Relaxed structures from a DFT study of interstitial O near the interface of orthorhombic Hf0.5Zr0.5O2(100) on amorphous SiO2

They can include metastable forms and reference structures, such as a clean host or a free molecule. Learned potentials proposed many of the starting structures, and made any amorphous part.

A periodic cell (Hf25O175Si37Zr25), relaxed in r2SCAN:
262
Lattice="11.3069 0 0 0.0483 11.343 0 0 0 25.8547" pbc="T T T"
O 9.683 7.994 0.009
O 11.181 10.273 0.035
O 6.721 1.072 0.161
O 2.877 6.007 0.171
O 4.95 7.645 0.229
O 9.298 1.883 0.281
O 0.34 6.781 0.321
O 7.264 8.843 0.253
O 4.872 4.118 0.401
O 2.44 10.915 0.375
Zr 9.106 4.125 0.944
Hf 1.091 4.971 0.938
Zr 2.415 1.844 0.957
Hf 3.555 9.294 1.049
Zr 11.289 8.61 1.195
Zr 4.643 5.838 1.306
Zr 6.826 10.695 1.271
Hf 10.458 0.616 1.436
Hf 5.905 2.781 1.36
Hf 8.227 7.403 1.402
O 8.791 10.743 1.739
O 4.246 1.6 1.78
O 10.911 3.687 1.82
O 6.595 6.199 1.858
O 1.861 8.448 1.874
O 7.683 3.326 2.428
O 2.022 3.421 2.436
O 5.311 10.092 2.402
O 0.931 1.097 2.462
O 8.894 5.614 2.584
O 9.905 7.933 2.564
O 6.478 1.028 2.745
O 3.202 5.594 2.674
O 4.159 7.92 2.654
O 11.032 10.242 2.686
O 0.695 6.13 2.938
O 5.282 4.041 3.002
O 7.477 8.681 2.966
O 3.004 10.733 3.035
O 9.778 1.623 3.108
Zr 4.59 0.518 3.623
Zr 0.255 2.863 3.618
Zr 2.418 7.339 3.621
Zr 7.057 5.124 3.654
Zr 9.263 9.707 3.725
Hf 7.941 1.822 4.02
Hf 3.421 4.09 4.027
Hf 10.302 6.309 4.018
Hf 5.642 8.6 3.961
Hf 1.25 10.894 3.985
O 3.484 1.998 4.456
O 10.319 4.247 4.511
O 5.817 6.54 4.471
O 1.229 8.802 4.496
O 8.08 11.108 4.524
O 0.499 1.294 5.036
O 5.059 10.347 5.035
O 7.286 3.566 5.064
O 2.743 5.827 5.135
O 9.56 8.104 5.063
O 1.669 3.569 5.232
O 8.462 5.84 5.23
O 6.171 1.307 5.336
O 3.931 8.095 5.254
O 10.705 10.395 5.272
O 4.676 4.263 5.72
O 0.172 6.532 5.723
O 6.949 8.818 5.681
O 2.467 11.092 5.719
O 9.155 2.024 5.759
Zr 2.299 1.815 6.291
Zr 9.1 4.091 6.304
Zr 4.566 6.363 6.288
Zr 0.064 8.644 6.276
Zr 6.845 10.902 6.295
Hf 10.357 0.644 6.615
Hf 8.111 7.439 6.602
Hf 3.648 9.691 6.615
Hf 5.852 2.891 6.667
Hf 1.356 5.149 6.667
O 6.422 6.241 7.126
O 1.926 8.566 7.123
O 4.131 1.752 7.186
O 10.942 3.978 7.159
O 8.671 10.843 7.17
O 0.818 1.144 7.61
O 7.619 3.445 7.731
O 3.137 5.672 7.709
O 9.879 7.97 7.654
O 5.395 10.252 7.674
O 11.026 10.233 7.827
O 1.985 3.407 7.939
O 8.774 5.704 7.862
O 4.292 7.982 7.854
O 6.516 1.176 7.984
O 7.499 8.579 8.344
O 9.751 1.76 8.423
O 5.234 3.977 8.427
O 0.733 6.276 8.352
O 3.051 10.825 8.374
Zr 6.946 5.23 8.925
Zr 2.493 7.463 8.881
Zr 9.205 9.753 8.896
Zr 4.734 0.658 8.973
Zr 0.166 2.904 8.955
Hf 1.203 10.857 9.149
Hf 10.195 6.456 9.2
Hf 5.684 8.732 9.308
Hf 7.92 1.936 9.359
Hf 3.415 4.062 9.351
O 1.167 8.791 9.636
O 10.295 4.382 9.812
O 5.736 6.639 9.752
O 3.507 1.994 9.968
O 8.228 11.274 9.956
O 0.593 1.244 10.128
O 2.72 5.846 10.272
O 9.565 8.175 10.262
O 5.13 10.484 10.286
O 7.301 3.719 10.431
O 8.383 5.999 10.44
O 10.69 10.41 10.372
O 3.846 8.226 10.466
O 6.167 1.491 10.648
O 1.589 3.575 10.631
O 11.302 6.566 11.031
O 6.965 8.937 11.013
O 9.174 2.218 11.135
O 4.655 4.314 11.056
O 2.24 10.895 11.088
Zr 4.449 6.436 11.43
Zr 0.114 8.69 11.45
Zr 2.173 1.597 11.512
Zr 9.063 4.291 11.49
Hf 10.023 0.445 11.693
Zr 6.739 11.001 11.7
Hf 1.246 5.304 11.872
Hf 8.198 7.559 11.908
Hf 5.925 3.097 12.14
O 1.828 8.287 12.262
Hf 3.35 9.582 12.28
O 6.324 6.31 12.391
O 10.881 4.018 12.532
O 0.283 1.51 12.646
O 8.475 11.14 12.594
O 3.485 1.026 12.949
O 3.034 5.856 12.859
O 9.862 8.222 12.901
O 8.822 5.82 13.005
O 4.563 7.942 12.987
O 10.986 10.354 12.958
O 5.182 10.44 13.114
O 6.099 1.318 13.158
O 1.915 3.321 13.267
O 7.545 3.781 13.256
Si 0.304 2.907 13.438
O 4.555 3.465 13.608
Si 5.952 7.4 13.61
O 7.267 8.273 13.625
Si 4.799 0.554 13.795
O 0.811 5.907 13.785
Si 10.347 9.305 14.034
O 2.695 9.93 14.144
Si 8.008 5.066 14.199
Si 2.292 6.162 14.34
Si 3.173 3.55 14.402
O 0.328 8.732 14.81
O 11.099 2.725 14.907
O 5.609 6.446 14.913
O 2.864 4.913 15.202
O 6.894 5.807 15.204
O 2.59 7.5 15.165
Si 1.898 8.973 15.156
O 9.224 9.62 15.151
O 4.753 0.701 15.42
O 9.044 4.875 15.432
O 2.854 2.375 15.476
O 0.374 0.304 15.984
Si 11.091 1.783 16.219
Si 4.088 1.854 16.38
O 9.587 7.345 16.434
O 9.532 1.604 16.6
O 5.044 3.172 16.551
Si 9.255 8.929 16.634
Si 9.524 5.756 16.729
O 1.823 9.574 16.678
Si 0.581 10.5 17.146
O 10.92 5.073 17.195
O 7.5 3.081 17.312
O 0.571 2.624 17.354
O 7.831 9.12 17.431
O 10.493 9.675 17.396
Si 6.039 3.584 17.759
O 3.652 1.413 17.882
Si 8.71 2.187 17.86
O 8.61 5.549 18.027
Si 11.133 3.799 18.185
O 6.082 5.149 18.192
O 0.902 11.322 18.506
O 8.101 0.947 18.684
O 9.744 3.112 18.714
Si 7.114 8.892 18.896
O 5.579 2.715 19.046
Si 7.362 5.795 18.989
O 5.497 9.022 19.177
Si 4.255 1.84 19.347
O 7.372 7.363 19.313
O 0.72 4.243 19.43
O 1.294 6.861 19.702
O 7.81 9.954 19.898
Si 8.473 0.054 19.974
Si 0.345 10.927 19.972
O 4.69 0.505 20.122
O 0.584 9.348 20.061
O 10.096 11.226 20.077
O 3.319 2.659 20.407
O 7.522 5.04 20.409
Si 1.196 5.405 20.413
O 3.111 8.698 20.403
Si 1.574 8.208 20.568
Si 4.718 8.767 20.6
O 2.67 5.103 20.971
O 1.014 0.417 21.138
O 5.121 4.352 21.2
O 8.018 0.863 21.273
Si 3.612 3.9 21.445
O 5.216 7.418 21.352
Si 4.7 0.14 21.705
Si 6.628 4.606 21.682
O 0.202 5.508 21.691
O 5.097 9.916 21.686
O 1.099 7.931 22.1
O 7.258 3.243 22.256
O 3.282 0.381 22.385
Si 7.256 1.647 22.422
O 5.758 1.053 22.518
Si 1.712 0.639 22.562
O 6.54 5.756 22.827
Si 0.471 6.621 22.843
Si 5.491 6.995 22.895
O 3.426 3.654 23.043
O 1.429 2.128 23.139
O 4.115 6.646 23.66
O 10.416 6.789 23.689
O 1.227 10.921 23.677
O 8.085 1.38 23.792
O 6.186 8.201 23.75
O 1.63 6.199 23.871
Si 2.533 2.843 24.132
Si 2.849 6.932 24.666
O 3.317 1.723 24.975
O 2.681 8.467 25.149
Si 5.885 8.67 25.25
Si 7.919 1.904 25.284
Si 10.192 6.451 25.273
Si 1.134 11.103 25.264
O 1.879 3.585 25.477
O 10.683 4.8 25.517
O 7.432 3.409 25.637
O 5.209 10.098 25.624
O 0.588 1.23 25.785
O 8.64 5.905 25.816

A periodic cell (Hf25O175Si37Zr25), relaxed in r2SCAN:
262
Lattice="11.3069 0 0 0.0483 11.343 0 0 0 25.8547" pbc="T T T"
O 9.684 7.995 0.009
O 11.186 10.273 0.033
O 6.729 1.07 0.159
O 2.875 6.01 0.166
O 4.946 7.65 0.226
O 7.263 8.841 0.25
O 9.304 1.885 0.28
O 0.341 6.782 0.319
O 4.873 4.117 0.403
O 2.444 10.921 0.374
Zr 9.111 4.124 0.946
Hf 1.092 4.975 0.946
Zr 2.42 1.846 0.955
Hf 3.556 9.301 1.058
Zr 11.295 8.61 1.192
Zr 4.644 5.841 1.3
Zr 6.833 10.694 1.272
Hf 10.464 0.615 1.436
Hf 5.909 2.78 1.36
Hf 8.23 7.402 1.401
O 8.799 10.742 1.737
O 4.251 1.596 1.776
O 10.917 3.687 1.822
O 6.597 6.198 1.856
O 1.863 8.446 1.879
O 7.689 3.323 2.428
O 2.028 3.417 2.442
O 5.318 10.088 2.402
O 0.939 1.093 2.461
O 8.898 5.613 2.583
O 9.913 7.93 2.562
O 6.483 1.025 2.744
O 3.208 5.59 2.671
O 4.163 7.917 2.654
O 11.039 10.24 2.686
O 0.703 6.127 2.936
O 5.289 4.034 3.004
O 7.484 8.681 2.961
O 3.011 10.726 3.028
O 9.787 1.622 3.107
Zr 4.597 0.513 3.621
Zr 0.263 2.859 3.62
Zr 2.425 7.335 3.623
Zr 7.063 5.12 3.653
Zr 9.272 9.702 3.724
Hf 7.949 1.819 4.02
Hf 3.431 4.085 4.027
Hf 10.31 6.305 4.018
Hf 5.65 8.596 3.96
Hf 1.258 10.89 3.984
O 3.496 1.994 4.456
O 10.331 4.244 4.51
O 5.824 6.536 4.47
O 1.242 8.8 4.497
O 8.09 11.105 4.522
O 0.51 1.29 5.034
O 5.067 10.343 5.033
O 7.295 3.562 5.062
O 2.756 5.822 5.135
O 9.572 8.097 5.06
O 1.681 3.564 5.238
O 8.472 5.832 5.224
O 6.183 1.301 5.34
O 3.94 8.092 5.256
O 10.715 10.389 5.271
O 4.686 4.258 5.721
O 0.188 6.527 5.721
O 6.963 8.815 5.668
O 2.479 11.089 5.717
O 9.169 2.022 5.752
Zr 2.313 1.811 6.294
Zr 9.111 4.086 6.304
Zr 4.576 6.358 6.288
Zr 0.077 8.639 6.277
Zr 6.856 10.894 6.293
Hf 10.37 0.641 6.612
Hf 8.124 7.433 6.596
Hf 3.655 9.688 6.615
Hf 5.861 2.885 6.67
Hf 1.372 5.145 6.67
O 6.431 6.236 7.121
O 1.935 8.568 7.13
O 4.141 1.745 7.192
O 10.959 3.98 7.157
O 8.682 10.847 7.172
O 0.833 1.137 7.606
O 9.895 7.961 7.649
O 7.628 3.439 7.724
O 3.154 5.667 7.715
O 5.404 10.247 7.669
O 11.033 10.227 7.828
O 8.783 5.698 7.856
O 4.297 7.98 7.855
O 6.527 1.168 7.992
O 2.003 3.405 7.953
O 7.512 8.579 8.308
O 9.77 1.766 8.404
O 5.244 3.969 8.431
O 0.755 6.275 8.353
O 3.067 10.825 8.38
Zr 6.948 5.229 8.924
Zr 2.515 7.456 8.891
Zr 9.208 9.749 8.895
Zr 4.749 0.652 8.981
Zr 0.179 2.902 8.955
Hf 1.214 10.843 9.147
Hf 10.215 6.444 9.189
Hf 5.699 8.733 9.294
Hf 7.945 1.931 9.353
Hf 3.435 4.069 9.371
O 1.189 8.779 9.644
O 5.743 6.641 9.744
O 10.317 4.385 9.803
O 3.546 2 10.006
O 8.284 11.287 9.97
O 0.618 1.238 10.12
O 2.74 5.85 10.286
O 9.591 8.165 10.252
O 5.154 10.482 10.284
O 7.316 3.708 10.418
O 8.398 5.992 10.429
O 10.71 10.397 10.368
O 3.876 8.231 10.502
O 1.607 3.574 10.644
O 6.204 1.466 10.664
O 7.045 8.966 10.903
O 11.31 6.557 11.036
O 9.226 2.231 11.091
O 4.705 4.346 11.066
O 2.235 10.877 11.095
Zr 2.176 1.584 11.518
Zr 9.071 4.288 11.482
Zr 4.473 6.459 11.466
Zr 0.13 8.684 11.452
Hf 10.026 0.447 11.67
Zr 6.758 10.95 11.731
Hf 1.26 5.303 11.877
Hf 8.229 7.58 11.863
Hf 5.939 3.044 12.109
O 1.832 8.269 12.283
Hf 3.334 9.587 12.323
O 6.361 6.482 12.357
O 10.879 4.029 12.532
O 0.277 1.51 12.638
O 8.484 11.206 12.607
O 3.048 5.858 12.866
O 9.881 8.191 12.908
O 3.445 0.958 12.971
O 8.732 5.817 13.022
O 10.975 10.34 12.952
O 4.553 7.941 13.089
O 5.168 10.423 13.125
O 6.081 1.288 13.167
O 7.621 3.659 13.197
O 1.903 3.312 13.278
Si 0.291 2.907 13.432
O 7.261 8.559 13.444
O 4.524 3.376 13.557
Si 6.042 7.559 13.597
Si 4.782 0.537 13.805
O 0.83 5.88 13.802
Si 10.341 9.294 14.034
Si 7.908 4.985 14.156
O 2.675 9.912 14.185
Si 3.177 3.522 14.394
Si 2.309 6.15 14.352
O 6.346 5.319 14.661
O 0.309 8.723 14.83
O 11.056 2.727 14.893
O 6.238 6.74 15.048
O 9.211 9.622 15.143
O 2.928 4.904 15.189
O 2.567 7.479 15.207
Si 1.877 8.953 15.192
O 4.737 0.682 15.431
O 2.84 2.365 15.484
O 8.826 4.996 15.475
O 0.371 0.312 15.982
Si 11.074 1.787 16.208
Si 4.075 1.841 16.386
O 5.034 3.157 16.544
O 9.555 7.38 16.471
O 9.517 1.597 16.598
Si 9.226 8.966 16.641
Si 9.462 5.794 16.745
O 1.79 9.565 16.709
O 10.855 5.052 17.116
Si 0.559 10.517 17.156
O 0.552 2.639 17.335
O 7.49 3.086 17.303
O 7.796 9.162 17.429
O 10.458 9.716 17.405
Si 6.029 3.591 17.743
O 3.649 1.408 17.894
Si 8.694 2.185 17.854
O 8.622 5.576 18.09
Si 11.099 3.815 18.151
O 6.085 5.164 18.151
O 0.828 0.003 18.512
O 8.077 0.95 18.678
O 9.728 3.112 18.705
Si 7.08 8.921 18.895
O 5.562 2.749 19.044
Si 7.333 5.816 18.997
O 5.466 9.064 19.181
O 7.319 7.387 19.298
Si 4.251 1.856 19.353
O 0.681 4.299 19.382
O 1.277 6.894 19.695
O 7.794 9.964 19.905
Si 8.448 0.069 19.977
Si 0.32 10.953 19.979
O 4.713 0.538 20.14
O 0.556 9.373 20.069
O 10.072 11.254 20.09
O 3.298 2.669 20.401
O 7.478 5.062 20.414
Si 1.17 5.433 20.391
O 3.087 8.73 20.41
Si 1.552 8.235 20.572
Si 4.694 8.795 20.606
O 2.641 5.112 20.945
O 0.992 0.44 21.143
O 5.089 4.369 21.204
O 7.98 0.886 21.265
O 5.196 7.442 21.348
Si 3.579 3.914 21.439
Si 4.693 0.164 21.721
Si 6.594 4.62 21.69
O 0.184 5.525 21.676
O 5.073 9.937 21.699
O 1.079 7.946 22.101
O 7.227 3.26 22.263
O 3.266 0.416 22.375
Si 7.239 1.664 22.433
Si 1.696 0.656 22.565
O 5.746 1.061 22.555
O 6.513 5.773 22.831
Si 0.458 6.629 22.838
Si 5.471 7.017 22.891
O 3.391 3.672 23.037
O 1.403 2.139 23.149
O 4.097 6.669 23.654
O 10.405 6.787 23.688
O 6.174 8.218 23.746
O 1.228 10.926 23.675
O 8.092 1.399 23.787
O 1.619 6.208 23.864
Si 2.515 2.853 24.133
Si 2.834 6.943 24.667
O 3.31 1.732 24.966
O 2.666 8.475 25.157
Si 7.925 1.907 25.285
Si 10.191 6.45 25.274
Si 5.881 8.677 25.25
Si 1.138 11.105 25.263
O 1.874 3.59 25.485
O 10.685 4.801 25.52
O 7.434 3.41 25.64
O 5.208 10.104 25.629
O 0.591 1.231 25.785
O 8.641 5.904 25.816

A periodic cell (Hf25O175Si37Zr25, charge +1, net moment 1 μB), relaxed in r2SCAN:
262
Lattice="11.3069 0 0 0.0483 11.343 0 0 0 25.8547" pbc="T T T"
O 9.677 7.994 0.004
O 11.172 10.277 0.036
O 6.717 1.075 0.151
O 2.869 6.008 0.161
O 4.943 7.651 0.231
O 9.295 1.88 0.274
O 0.332 6.778 0.316
O 7.258 8.842 0.258
O 4.872 4.118 0.394
O 2.433 10.915 0.372
Zr 2.416 1.841 0.948
Zr 9.103 4.122 0.93
Hf 1.086 4.966 0.914
Hf 3.551 9.295 1.038
Zr 11.286 8.609 1.184
Hf 5.907 2.78 1.347
Zr 4.639 5.838 1.29
Zr 6.822 10.7 1.259
Hf 10.456 0.615 1.427
Hf 8.225 7.403 1.398
O 8.788 10.741 1.741
O 4.247 1.602 1.778
O 10.909 3.693 1.814
O 6.588 6.203 1.857
O 1.857 8.449 1.872
O 7.681 3.331 2.42
O 2.022 3.425 2.432
O 5.316 10.096 2.401
O 0.927 1.101 2.458
O 8.89 5.617 2.584
O 9.906 7.936 2.56
O 6.482 1.031 2.737
O 3.207 5.6 2.669
O 4.155 7.932 2.664
O 11.034 10.242 2.683
O 0.697 6.137 2.941
O 5.282 4.039 3.001
O 7.479 8.672 2.978
O 3.005 10.741 3.033
O 9.778 1.628 3.104
Zr 4.593 0.521 3.611
Zr 0.255 2.868 3.603
Zr 7.052 5.129 3.642
Zr 2.411 7.339 3.609
Zr 9.26 9.71 3.713
Hf 7.941 1.827 4.005
Hf 3.422 4.093 4.013
Hf 10.299 6.314 4.007
Hf 5.642 8.602 3.959
Hf 1.251 10.899 3.973
O 3.485 2.001 4.455
O 10.317 4.252 4.507
O 5.818 6.542 4.48
O 1.24 8.808 4.501
O 8.082 11.114 4.525
O 0.502 1.299 5.027
O 5.059 10.351 5.033
O 7.288 3.571 5.059
O 2.749 5.833 5.133
O 9.564 8.107 5.063
O 1.669 3.577 5.23
O 8.458 5.849 5.235
O 6.167 1.314 5.329
O 3.946 8.097 5.283
O 10.704 10.398 5.262
O 4.678 4.271 5.719
O 0.173 6.537 5.724
O 6.952 8.825 5.693
O 2.467 11.095 5.724
O 9.156 2.034 5.753
Zr 2.304 1.821 6.272
Zr 9.104 4.099 6.286
Zr 4.571 6.361 6.285
Zr 0.07 8.647 6.261
Zr 6.841 10.907 6.282
Hf 10.357 0.649 6.588
Hf 8.115 7.446 6.596
Hf 3.647 9.696 6.615
Hf 5.859 2.898 6.65
Hf 1.365 5.16 6.653
O 6.421 6.261 7.143
O 1.929 8.566 7.131
O 4.133 1.768 7.187
O 10.947 3.997 7.152
O 8.669 10.853 7.168
O 0.812 1.156 7.593
O 7.623 3.454 7.728
O 3.142 5.681 7.715
O 9.879 7.98 7.656
O 5.394 10.259 7.671
O 11.027 10.237 7.81
O 1.992 3.415 7.937
O 8.78 5.712 7.867
O 4.281 8.002 7.917
O 6.521 1.183 7.974
O 9.755 1.767 8.415
O 5.244 3.991 8.425
O 0.745 6.292 8.356
O 7.499 8.589 8.377
O 3.053 10.847 8.382
Zr 4.738 0.667 8.949
Zr 0.163 2.924 8.928
Zr 6.957 5.232 8.911
Zr 2.485 7.478 8.895
Zr 9.206 9.768 8.876
Hf 1.19 10.887 9.114
Hf 10.205 6.471 9.189
Hf 7.927 1.936 9.339
Hf 3.424 4.075 9.329
Hf 5.683 8.741 9.329
O 1.183 8.816 9.637
O 10.311 4.402 9.808
O 5.753 6.641 9.778
O 3.526 2.006 9.982
O 8.215 11.269 9.96
O 0.617 1.284 10.105
O 2.743 5.859 10.279
O 9.575 8.189 10.263
O 5.157 10.506 10.273
O 7.313 3.725 10.429
O 10.687 10.441 10.354
O 8.393 6.005 10.452
O 6.181 1.506 10.644
O 1.605 3.602 10.628
O 3.9 8.253 10.609
O 0.029 6.59 11.027
O 9.186 2.214 11.111
O 4.676 4.32 11.056
O 6.959 8.917 11.091
O 2.158 10.924 11.067
Zr 4.478 6.416 11.42
Zr 0.12 8.731 11.438
Zr 2.164 1.633 11.482
Zr 9.083 4.276 11.475
Hf 10.007 0.446 11.696
Zr 6.74 10.995 11.691
Hf 1.255 5.317 11.858
Hf 8.242 7.559 11.88
Hf 5.956 3.065 12.111
O 1.813 8.382 12.302
Hf 3.24 9.771 12.342
O 10.905 4.011 12.509
O 6.252 6.314 12.452
O 0.283 1.507 12.626
O 8.468 11.139 12.602
O 3.439 0.802 12.924
O 3.038 5.947 12.887
O 9.898 8.208 12.885
O 8.814 5.761 13.008
O 10.975 10.359 12.96
O 6.051 1.268 13.13
O 4.387 7.962 13.139
O 5.206 10.346 13.13
O 1.94 3.288 13.25
O 7.617 3.668 13.264
Si 0.316 2.9 13.422
O 4.542 3.389 13.56
O 7.454 8.117 13.739
Si 4.794 0.471 13.802
O 0.802 5.844 13.796
Si 6.416 6.964 13.94
Si 10.338 9.303 14.033
Si 8.095 4.932 14.227
O 4.937 7.757 14.335
O 2.686 9.909 14.258
Si 3.188 3.506 14.394
Si 2.258 6.135 14.377
O 0.3 8.732 14.833
O 11.128 2.723 14.893
O 6.799 5.728 14.887
O 9.207 9.619 15.139
O 2.922 4.89 15.177
Si 1.853 8.95 15.241
O 2.492 7.451 15.253
O 4.75 0.654 15.418
O 2.867 2.338 15.466
O 9.094 4.82 15.476
O 0.37 0.291 15.983
Si 11.111 1.783 16.21
Si 4.095 1.813 16.385
O 9.556 7.329 16.418
O 5.063 3.124 16.542
O 9.548 1.621 16.573
Si 9.217 8.919 16.622
Si 9.553 5.746 16.757
O 1.756 9.548 16.757
O 10.958 5.097 17.232
Si 0.517 10.507 17.175
O 0.598 2.637 17.329
O 7.511 3.042 17.328
O 7.778 9.088 17.394
O 10.428 9.68 17.404
Si 6.048 3.539 17.765
O 3.648 1.387 17.885
Si 8.744 2.167 17.86
O 8.616 5.526 18.032
Si 11.165 3.793 18.192
O 6.093 5.114 18.166
O 0.735 0.032 18.514
O 8.184 0.899 18.67
O 9.774 3.102 18.706
Si 7.088 8.87 18.879
O 5.577 2.68 19.049
Si 7.36 5.769 18.987
O 5.476 9.005 19.17
O 7.35 7.34 19.284
Si 4.244 1.818 19.357
O 0.75 4.216 19.442
O 1.3 6.844 19.695
O 7.799 9.925 19.871
Si 8.47 0.018 19.99
O 0.623 9.346 19.999
Si 0.323 10.917 19.998
O 4.671 0.486 20.136
O 10.076 11.153 20.215
O 3.313 2.653 20.405
O 7.518 5.024 20.408
Si 1.204 5.394 20.419
O 3.116 8.675 20.421
Si 1.575 8.196 20.554
Si 4.72 8.752 20.608
O 2.676 5.103 20.986
O 1.034 0.406 21.133
O 7.947 0.852 21.243
O 5.123 4.341 21.188
Si 3.615 3.893 21.445
O 5.233 7.405 21.351
Si 4.695 0.122 21.721
Si 6.625 4.594 21.686
O 0.198 5.502 21.687
O 5.109 9.902 21.69
O 1.062 7.941 22.077
O 7.25 3.232 22.263
O 3.279 0.349 22.407
Si 7.235 1.636 22.422
O 5.736 1.049 22.54
Si 1.713 0.626 22.565
O 6.536 5.74 22.833
Si 0.455 6.627 22.83
Si 5.495 6.986 22.896
O 3.438 3.645 23.044
O 1.436 2.119 23.136
O 4.113 6.651 23.659
O 10.402 6.788 23.68
O 1.209 10.915 23.676
O 8.085 1.364 23.78
O 6.193 8.189 23.755
O 1.62 6.216 23.858
Si 2.538 2.836 24.125
Si 2.842 6.937 24.656
O 3.321 1.72 24.977
O 2.674 8.47 25.148
Si 5.883 8.669 25.247
Si 7.92 1.9 25.269
Si 10.184 6.45 25.264
Si 1.126 11.103 25.26
O 1.878 3.582 25.468
O 10.677 4.797 25.503
O 7.433 3.407 25.624
O 5.207 10.099 25.618
O 0.586 1.232 25.782
O 8.635 5.905 25.816
